At the r²SCAN level, SrLaSn6 (R-3m) shows a transport spin polarization (negative if minority spins dominate) of 0.00 %, an ωp,min over all directions of 3.57 eV, a largest plasma energy ħω_p along any direction of 5.63 eV, a ρλ of 18.0 10⁻¹⁶ Ω m², a ρλ figure of merit along the optimum axis of 12.2 10⁻¹⁶ Ω m² and a ρλ along the worst axis of 23.6 10⁻¹⁶ Ω m².
At the r²SCAN level, LiMg3Ga3 (Cmcm) shows a transport spin polarization (negative if minority spins dominate) of 0.00 %, an ωp,min over all directions of 4.78 eV, a largest plasma energy ħω_p along any direction of 6.61 eV, a ρλ of 14.3 10⁻¹⁶ Ω m², a ρλ figure of merit along the optimum axis of 10.7 10⁻¹⁶ Ω m² and a ρλ along the worst axis of 18.0 10⁻¹⁶ Ω m².
According to r²SCAN, Sc3Se (Cmcm) has a transport spin polarization (negative if minority spins dominate) of 0.00 %, an ωp,min over all directions of 0.82 eV, a largest plasma energy ħω_p along any direction of 2.91 eV, a ρλ of 31.8 10⁻¹⁶ Ω m², a ρλ figure of merit along the optimum axis of 15.5 10⁻¹⁶ Ω m² and a ρλ along the worst axis of 156.9 10⁻¹⁶ Ω m².
At the r²SCAN level, ThSi2-type BaGe2 shows a transport spin polarization (negative if minority spins dominate) of 0.00 %, an ωp,min over all directions of 2.28 eV, a largest plasma energy ħω_p along any direction of 2.94 eV, a ρλ of 32.3 10⁻¹⁶ Ω m², a ρλ figure of merit along the optimum axis of 28.4 10⁻¹⁶ Ω m² and a ρλ along the worst axis of 44.5 10⁻¹⁶ Ω m².
According to r²SCAN, Rb2Ag3In (Pmma) has a transport spin polarization (negative if minority spins dominate) of 0.00 %, an ωp,min over all directions of 2.03 eV, a largest plasma energy ħω_p along any direction of 2.29 eV, a ρλ of 69.2 10⁻¹⁶ Ω m², a ρλ figure of merit along the optimum axis of 62.1 10⁻¹⁶ Ω m² and a ρλ along the worst axis of 79.3 10⁻¹⁶ Ω m².
According to r2SCAN+rVV10, Hf3ZnN (Cmcm) has a transport spin polarization (negative if minority spins dominate) of 0.00 %, a Fermi velocity (RMS average) of 3.89 10⁵ m/s, an ωp,min over all directions of 2.62 eV, a ρλ of 13.7 10⁻¹⁶ Ω m², a ρλ figure of merit along the optimum axis of 8.0 10⁻¹⁶ Ω m² and a ρλ along the worst axis of 27.5 10⁻¹⁶ Ω m².
At the r²SCAN level, LaHf3N4 (P6_3/mmc) shows a transport spin polarization (negative if minority spins dominate) of 0.00 %, an ωp,min over all directions of 4.75 eV, a largest plasma energy ħω_p along any direction of 5.74 eV, a ρλ of 13.5 10⁻¹⁶ Ω m², a ρλ figure of merit along the optimum axis of 10.4 10⁻¹⁶ Ω m² and a ρλ along the worst axis of 15.8 10⁻¹⁶ Ω m².
At the r²SCAN level, C15 YPt2 shows a transport spin polarization (negative if minority spins dominate) of 0.00 %, an ωp,min over all directions of 3.74 eV, a largest plasma energy ħω_p along any direction of 3.74 eV, a ρλ of 17.8 10⁻¹⁶ Ω m², a ρλ figure of merit along the optimum axis of 17.8 10⁻¹⁶ Ω m² and a ρλ along the worst axis of 17.8 10⁻¹⁶ Ω m².
According to r²SCAN, NbMo3 (Immm) has a transport spin polarization (negative if minority spins dominate) of 0.00 %, an ωp,min over all directions of 6.95 eV, a largest plasma energy ħω_p along any direction of 7.79 eV, a ρλ of 8.0 10⁻¹⁶ Ω m², a ρλ figure of merit along the optimum axis of 7.2 10⁻¹⁶ Ω m² and a ρλ along the worst axis of 9.3 10⁻¹⁶ Ω m².
At the r2SCAN+rVV10 level, Rb2Bi2O5 (P4/mmm) shows a transport spin polarization (negative if minority spins dominate) of 0.00 %, a Fermi velocity (RMS average) of 10.25 10⁵ m/s, an ωp,min over all directions of 0.71 eV, a ρλ of 28.5 10⁻¹⁶ Ω m², a ρλ figure of merit along the optimum axis of 19.1 10⁻¹⁶ Ω m² and an ωp,a of 5.12 eV.
According to r²SCAN, ZrIrGe (Pnma) has a transport spin polarization (negative if minority spins dominate) of 0.00 %, an ωp,min over all directions of 2.58 eV, a largest plasma energy ħω_p along any direction of 3.43 eV, a ρλ of 18.5 10⁻¹⁶ Ω m², a ρλ figure of merit along the optimum axis of 14.9 10⁻¹⁶ Ω m² and a ρλ along the worst axis of 24.2 10⁻¹⁶ Ω m².
According to r²SCAN, Pr2PdGa7 (P-4m2) has a transport spin polarization (negative if minority spins dominate) of 0.00 %, an ωp,min over all directions of 2.85 eV, a largest plasma energy ħω_p along any direction of 3.98 eV, a ρλ of 22.3 10⁻¹⁶ Ω m², a ρλ figure of merit along the optimum axis of 19.0 10⁻¹⁶ Ω m² and a ρλ along the worst axis of 34.0 10⁻¹⁶ Ω m².